First-principles data

crystal, system, theory, remark, result
α-cristobalite SiO2(101) surface with a single-silanol density of 4.9 nm⁻², "inhibitor layer of (dimethylamino)trimethylsilane (bound by SiMe3(NMe2) + H* → SiC3H9* + C2H7N), 1.63 nm² cell, 0.6 molecules per nm²", r²SCAN+rVV10, -, "mean d(Si-O) of the bonds to the surface 1.67 Å; mean q_B of the largest adsorbed fragment of each molecule 0.88 e; change in cell dipole moment relative to the uninhibited surface, positive with the positive end outward 0.20 e Å"
amorphous Al2O3 with 7.2 OH per 100 Å² of surface, "inhibitor layer of (dimethylamino)dimethyl(3,3,3-trifluoropropyl)silane (bound by SiMe2(C2H4CF3)(NMe2) + H* → SiC5H10F3* + C2H7N), 1.11 nm² cell, 0.9 molecules per nm²", r²SCAN+rVV10, one patch of a glass that a learned potential made; the slab has a lower form, "mean d(Si-O) of the bonds to the surface 1.64 Å; mean d(F-Al) of the bonds to the surface 2.36 Å; mean q_B of the largest adsorbed fragment of each molecule 0.81 e; change in cell dipole moment relative to the uninhibited surface, positive with the positive end outward 0.15 e Å"